Computed values

Compound  Method  Remark  Bond cleavage energy at 0 K [eV]
gas-phase dissociation AlBr3(NHMe2) → AlBr2(NHMe2) + Br  r²SCAN-D4//ωB97X-D3(BJ)  not checked against measurements  4.52